SiN₂ [Pa-3, No. 205], +1% uniaxial deformation along [111] by HSE06+BSE => n(589 nm) with excitonic effects 2.328